* CsDyTe3Zn [Cmcm, No. 63]: r²SCAN+rVV10 formation enthalpy -1.31 eV/atom
* MnRb6Te4 [P63mc, No. 186]: r²SCAN+rVV10 formation enthalpy -1.15 eV/atom
* FeNi6Sb [P4/mmm, No. 123]: r2SCAN meta-GGA formation enthalpy -0.09 eV/atom
* Ni5Pd2 [Ibam]: r2SCAN meta-GGA formation enthalpy 0.10 eV/atom
* MnSb4Se7 [Cm, No. 8]: r²SCAN+rVV10 formation enthalpy -0.38 eV/atom
* full-Heusler Ga2LiRh: r2SCAN meta-GGA formation enthalpy -0.58 eV/atom
* NiO6TeTl [P42nm, No. 102]: r²SCAN+U formation enthalpy -0.96 eV/atom
* CuLa2Ru [P21/m, No. 11]: r2SCAN meta-GGA formation enthalpy -0.24 eV/atom
* Ga3PdY [I-4m2, No. 119]: r2SCAN meta-GGA formation enthalpy -0.72 eV/atom
* EuPb2S3 [P-3m1, No. 164]: r²SCAN+rVV10 formation enthalpy -1.26 eV/atom
* C17H10N4O5 [C2/c, No. 15]: r²SCAN+rVV10 formation enthalpy -0.24 eV/atom
* ordered K0.5Li0.5SbS2 [Cmcm, No. 63]: r2SCAN meta-GGA formation enthalpy -0.76 eV/atom